DFT results

largely disordered Pt<sub>3</sub>Y/a-HfO<sub>2</sub> stack, with 4.5 interfacial O atoms per nm² by r2SCAN with HSE06 band edges (remark: a learned potential made the glass; doubtful) => barrier height Φ<sub>Bp</sub> 2.968 eV
a-LaO<sub>1.09</sub>N<sub>0.27</sub> on GaN by r2SCAN with hybrid band edges (remark: a learned potential made the glass) => valence band offset (barrier for holes from GaN into LaO1.09N0.27) -0.727 eV
Cd/a-SiO<sub>2</sub> stack by r2SCAN with HSE06 band edges (remark: a learned potential made the glass; doubtful) => barrier height Φ<sub>Bp</sub> 5.425 eV
crystalline HfTaN2 on amorphous Al2O3 with 4.5 O/nm² between them by r2SCAN with HSE06 band edges (remark: a learned potential made the glass; doubtful) => barrier height Φ<sub>Bp</sub> 3.81 eV
crystalline HfN/a-ZrO<sub>2</sub> stack, with 7 interfacial O atoms per nm² by r2SCAN with HSE06 band edges (remark: a learned potential made the glass; doubtful) => barrier height Φ<sub>Bp</sub> 3.809 eV
BaTa/a-SiO<sub>2</sub> stack by r2SCAN with HSE06 band edges (remark: a learned potential made the glass; doubtful) => barrier height Φ<sub>Bp</sub> 6.422 eV
crystalline Ru3Pb on amorphous Al2O3 with 2 O/nm² between them by r2SCAN with HSE06 band edges (remark: a learned potential made the glass; doubtful) => barrier height Φ<sub>Bp</sub> 3.709 eV
a-Al<sub>0.9</sub>Si<sub>0.1</sub>O<sub>0.34</sub>N<sub>0.8</sub> on 4H-SiC by r2SCAN with hybrid band edges (remark: a learned potential made the glass) => valence band offset (barrier for holes from 4H-SiC into Al<sub>0.9</sub>Si<sub>0.1</sub>O<sub>0.34</sub>N<sub>0.8</sub>) 0.97 eV
Sc3Ti on amorphous Al2O3 by r2SCAN with HSE06 band edges (remark: a learned potential made the glass; doubtful) => barrier height Φ<sub>Bp</sub> 4.933 eV
amorphous In0.6Sc0.4O1.5 on GaN by r2SCAN with hybrid band edges (remark: a learned potential made the glass) => valence band offset (barrier for holes from GaN into In<sub>0.6</sub>Sc<sub>0.4</sub>O<sub>1.5</sub>) 1.083 eV
Al3Sr on amorphous HfSiO4 by r2SCAN with HSE06 band edges (remark: a learned potential made the glass; doubtful) => barrier height Φ<sub>Bp</sub> 5.025 eV
Be3W on amorphous HfO2 by r2SCAN with HSE06 band edges (remark: a learned potential made the glass; doubtful) => barrier height Φ<sub>Bp</sub> 4.201 eV
ML PbI<sub>2</sub>/Tl(0001) interface by r2SCAN+rVV10 with HSE06 band edges (remark: this method failed a lab check: a barrier's change between two contacts, against spectra) => barrier height Φ<sub>Bp</sub> 3.011 eV
crystalline AlW/a-Al<sub>2</sub>O<sub>3</sub> stack, with 2 interfacial O atoms per nm² by r2SCAN with HSE06 band edges (remark: a learned potential made the glass; doubtful) => barrier height Φ<sub>Bp</sub> 4.379 eV
crystalline Ru3Nb on amorphous HfO2 by r2SCAN with HSE06 band edges (remark: a learned potential made the glass; doubtful) => barrier height Φ<sub>Bp</sub> 3.647 eV
crystalline MoOs/a-Al<sub>2</sub>O<sub>3</sub> stack, with 2 interfacial O atoms per nm² by r2SCAN with HSE06 band edges (remark: a learned potential made the glass; doubtful) => barrier height Φ<sub>Bp</sub> 4.058 eV
a-Sr<sub>0.6</sub>Sm<sub>0.4</sub>O<sub>1.2</sub> on GaN by r2SCAN with hybrid band edges (remark: a learned potential made the glass; 4f levels left out) => valence band offset (barrier for holes from GaN into Sr<sub>0.6</sub>Sm<sub>0.4</sub>O<sub>1.2</sub>) 0.332 eV
crystalline W3MoN4 on amorphous Al2O3 with 7 O/nm² between them by r2SCAN with HSE06 band edges (remark: a learned potential made the glass; doubtful) => barrier height Φ<sub>Bp</sub> 3.416 eV
BaCo/a-HfO<sub>2</sub> stack by r2SCAN with HSE06 band edges (remark: a learned potential made the glass; doubtful) => barrier height Φ<sub>Bp</sub> 4.681 eV
Ba<sub>3</sub>Cr/a-HfO<sub>2</sub> stack by r2SCAN with HSE06 band edges (remark: a learned potential made the glass; doubtful) => barrier height Φ<sub>Bp</sub> 4.627 eV
amorphous SiZnO3 on 4H-SiC by r2SCAN with hybrid band edges (remark: a learned potential made the glass) => valence band offset (barrier for holes from 4H-SiC into SiZnO<sub>3</sub>) 2.812 eV
Zn3Tl on amorphous ZrO2 by r2SCAN with HSE06 band edges (remark: a learned potential made the glass; doubtful) => barrier height Φ<sub>Bp</sub> 4.03 eV
PtTc/a-SiO<sub>2</sub> stack by r2SCAN with HSE06 band edges (remark: a learned potential made the glass; doubtful) => barrier height Φ<sub>Bp</sub> 4.352 eV
crystalline Hf3Nb on amorphous HfO2 with 4.5 O/nm² between them by r2SCAN with HSE06 band edges (remark: a learned potential made the glass; doubtful) => barrier height Φ<sub>Bp</sub> 4.295 eV
a-Ca<sub>0.8</sub>Ta<sub>0.2</sub>O<sub>1.3</sub> on GaN by r2SCAN with hybrid band edges (remark: a learned potential made the glass) => valence band offset (barrier for holes from GaN into Ca<sub>0.8</sub>Ta<sub>0.2</sub>O<sub>1.3</sub>) 0.678 eV
amorphous Zn0.8Si0.2O0.87N0.22 on GaN by r2SCAN with hybrid band edges (remark: a learned potential made the glass) => valence band offset (barrier for holes from GaN into Zn<sub>0.8</sub>Si<sub>0.2</sub>O<sub>0.87</sub>N<sub>0.22</sub>) -0.146 eV
Ni3Cr on amorphous HfO2 by r2SCAN with HSE06 band edges (remark: a learned potential made the glass; doubtful) => barrier height Φ<sub>Bp</sub> 3.605 eV
BiOF(001) covered by HfN(100) by r2SCAN+rVV10 with HSE06 band edges (remark: this method failed a lab check: a barrier's change between two metals on one substrate) => barrier height Φ<sub>Bp</sub> 3.91 eV
Mo<sub>3</sub>Ir/a-Al<sub>2</sub>O<sub>3</sub> stack by r2SCAN with HSE06 band edges (remark: a learned potential made the glass; doubtful) => barrier height Φ<sub>Bp</sub> 4.152 eV
a-Si<sub>0.5</sub>Y<sub>0.5</sub>O<sub>1.5</sub>N<sub>0.17</sub> on GaN by r2SCAN with hybrid band edges (remark: a learned potential made the glass) => valence band offset (barrier for holes from GaN into Si<sub>0.5</sub>Y<sub>0.5</sub>O<sub>1.5</sub>N<sub>0.17</sub>) 0.633 eV
a-Al<sub>0.7</sub>Sr<sub>0.3</sub>O<sub>1.35</sub> on 4H-SiC by r2SCAN with hybrid band edges (remark: a learned potential made the glass) => valence band offset (barrier for holes from 4H-SiC into Al<sub>0.7</sub>Sr<sub>0.3</sub>O<sub>1.35</sub>) 2.615 eV
a-Ge<sub>0.7</sub>Hf<sub>0.3</sub>O<sub>2</sub> on 4H-SiC by r2SCAN with hybrid band edges (remark: a learned potential made the glass) => valence band offset (barrier for holes from 4H-SiC into Ge<sub>0.7</sub>Hf<sub>0.3</sub>O<sub>2</sub>) 2.95 eV